Simulation summary

formula; space group; case; method; remark; result
LaNbO8Si2; I-4m2, No. 119; Fe atom occupying a Si lattice site (FeSi) (site 1 of 2), 1 in 8; PBEsol; -; "total spin moment ms of the cell 2 μ_B; maximum local spin moment 1.444 μ_B"
ZrSiC2; P63mc; neutral C vacancy (3-fold site), 32-atom cell; HSE06; doubtful; "total spin moment ms of the cell 0.500 μ_B; maximum local spin moment 0.054 μ_B"
GeSi3O8; Immm; Ag substituting for Si (site 1 of 2), 1 in 9; PW91; doubtful: the moment doesn't fit the electron count, so bands are partly filled on this k-mesh; "total spin moment ms of the cell 0.500 μ_B; maximum local spin moment 0.200 μ_B"
strontium sulfide (SrS2); I4/mcm, No. 140; P atom occupying a S lattice site (PS), 1 in 16; LDA; doubtful; "total spin moment ms of the cell 0.088 μ_B; maximum local spin moment 0.035 μ_B"
As4Ga5InP2; P3m1, No. 156; Ge atom occupying a Ga lattice site (GeGa) (site 5 of 5), 1 in 15; PBEsol; doubtful; "total spin moment ms of the cell 0.047 μ_B; maximum local spin moment 0.006 μ_B"
GeN4Si2; I-42d, No. 122; neutral N self-interstitial (N_i), 28-atom cell; PBE; -; "total spin moment ms of the cell 1 μ_B; maximum local spin moment 0.324 μ_B"
zinc cadmium chloride (Zn3CdCl8); R-3m, No. 166; neutral Cl vacancy (VCl) (next to 1 Cd and 2 Zn), 24-atom cell; r2SCAN; -; "total spin moment ms of the cell 1 μ_B; maximum local spin moment 0.306 μ_B"
molybdenum chromium sulfide (MoCrS4); P-6m2, No. 187; neutral S vacancy (VS) (next to 3 Cr), 24-atom cell; LDA; doubtful; "total spin moment ms of the cell 4 μ_B; maximum local spin moment 1.832 μ_B"
As2In5P3; Cm, No. 8; neutral P vacancy (VP) (site 2 of 3), 30-atom cell; LAK; doubtful: the moment doesn't fit the electron count, so bands are partly filled on this k-mesh; "total spin moment ms of the cell 0.559 μ_B; maximum local spin moment 0.139 μ_B"
SSb2Te2; -; neutral Sb vacancy (VSb) (6-fold site) in a sheet, 35-atom cell; PBE; doubtful: the moment doesn't fit the electron count, so bands are partly filled on this k-mesh; "total spin moment ms of the cell 0.653 μ_B; maximum local spin moment 0.164 μ_B"
BN; Cmc2_1, No. 36; neutral N vacancy (VN), under -3% of biaxial strain in the (10-10) plane, 32-atom cell; PBE; -; "total spin moment ms of the cell 1 μ_B; maximum local spin moment 0.484 μ_B"
indium aluminum antimonide (InAl4Sb5); Cm, No. 8; neutral Al vacancy (VAl) (site 4 of 4), 30-atom cell; PBE; doubtful; "total spin moment ms of the cell 0.248 μ_B; maximum local spin moment 0.040 μ_B"
Mo4Se7Te; P3m1, No. 156; neutral Te antisite on the Mo site (TeMo) (site 4 of 4), 48-atom cell; HSE06; doubtful; "total spin moment ms of the cell 0.500 μ_B; maximum local spin moment 0.227 μ_B"
barium strontium titanium oxide (BaSrTi2O6); Amm2, No. 38; N atom occupying an O lattice site (NO) (site 2 of 4), 16.7% N; PBE; -; total spin moment ms of the cell 1 μ_B
CdPbSeTe; R3m, No. 160; neutral Pb antisite on the Te site (PbTe), 28-atom cell; r2SCAN; doubtful: the moment doesn't fit the electron count, so bands are partly filled on this k-mesh; "total spin moment ms of the cell 0.822 μ_B; maximum local spin moment 0.147 μ_B"
wurtzite BrLi; -; neutral Br self-interstitial (Br_i), 36-atom cell; optB88-vdW; -; "total spin moment ms of the cell 1 μ_B; maximum local spin moment 0.333 μ_B"
6H-SZn; -; Cu atom occupying a Zn lattice site (CuZn) (site 2 of 3), 1 in 18; PBEsol; doubtful; "total spin moment ms of the cell 0.116 μ_B; maximum local spin moment 0.038 μ_B"
Ba2O9SnSrZr2; Cmmm, No. 65; N atom occupying an O lattice site (NO) (site 2 of 4), 1 in 18; r²SCAN+rVV10; -; "total spin moment ms of the cell 1 μ_B; maximum local spin moment 0.646 μ_B"
α-cristobalite SiO2; P41212; B substituting for Si, 1 in 8; WC; -; "total spin moment ms of the cell 1 μ_B; maximum local spin moment 0.234 μ_B"
AsGa6P5; P3m1, No. 156; neutral Ga antisite on the P site (GaP) (site 3 of 5), 36-atom cell; LDA; doubtful: the moment doesn't fit the electron count, so bands are partly filled on this k-mesh; "total spin moment ms of the cell 0.865 μ_B; maximum local spin moment 0.095 μ_B"
Al4AsP3; R3m, No. 160; Te atom occupying a P lattice site (TeP) (site 2 of 3), 1 in 12; PBE+D4; doubtful: the moment doesn't fit the electron count, so bands are partly filled on this k-mesh; "total spin moment ms of the cell 0.627 μ_B; maximum local spin moment 0.105 μ_B"
cesium rubidium tin iodide (CsRbSnI6); F-43m, No. 216; Sb atom occupying a Sn lattice site (SbSn), 1 in 4; BLYP; doubtful: the moment doesn't fit the electron count, so bands are partly filled on this k-mesh; "total spin moment ms of the cell 0.746 μ_B; maximum local spin moment 0.086 μ_B"
tantalum niobium oxide (TaNbO5); P2/m, No. 10; neutral O vacancy (VO) (site 2 of 6), 28-atom cell; PBEsol; doubtful: the moment doesn't fit the electron count, so bands are partly filled on this k-mesh; "total spin moment ms of the cell 1.425 μ_B; maximum local spin moment 0.384 μ_B"
C5Si4Sn; P3m1, No. 156; Ga atom occupying a Sn lattice site (GaSn), 1 in 7; PBE; doubtful: the moment doesn't fit the electron count, so bands are partly filled on this k-mesh; "total spin moment ms of the cell 0.556 μ_B; maximum local spin moment 0.053 μ_B"
KCNS; Pbcm; O substituting for N, 1 in 8; PBE; -; "total spin moment ms of the cell 1 μ_B; maximum local spin moment 0.270 μ_B"
AlAsGa2P2; P3m1, No. 156; Ge atom occupying a P lattice site (GeP) (next to 3 Al and 1 Ga), 1 in 8; PBEsol; doubtful; "total spin moment ms of the cell 0.000 μ_B; maximum local spin moment 0.000 μ_B"
yttrium scandium nitride (YSc4N5); C2/m, No. 12; neutral Sc vacancy (VSc) (site 1 of 2), 30-atom cell; r2SCAN; doubtful: the moment doesn't fit the electron count, so bands are partly filled on this k-mesh; "total spin moment ms of the cell 1.835 μ_B; maximum local spin moment 0.305 μ_B"
GeBiSbTe4; -; Ga substituting for Ge in a sheet, 1 in 4; LDA; doubtful; "total spin moment ms of the cell 0.000 μ_B; maximum local spin moment 0.000 μ_B"
magnesium cadmium zinc oxide (MgCdZnO3); P3m1, No. 156; neutral Cd vacancy (VCd) (site 1 of 2), 36-atom cell; r2SCAN; -; "total spin moment ms of the cell 2 μ_B; maximum local spin moment 0.521 μ_B"
sodium tin phosphide (NaSnP); Cmc2_1, No. 36; Si atom occupying a P lattice site (SiP), under +1% of biaxial strain in the (10-10) plane (on the ordered crystal's own axes), 1 in 8; PBE; doubtful; "total spin moment ms of the cell 0.237 μ_B; maximum local spin moment 0.028 μ_B"
LaYTa2O8; P2; W substituting for Ta (site 1 of 2), 1 in 4; LDA; -; "total spin moment ms of the cell 1 μ_B; maximum local spin moment 0.614 μ_B"
rhombohedral Al4C3; -; P atom occupying a C lattice site (PC) (5-fold site), 1 in 12; rSCAN; doubtful; "total spin moment ms of the cell 0.107 μ_B; maximum local spin moment 0.004 μ_B"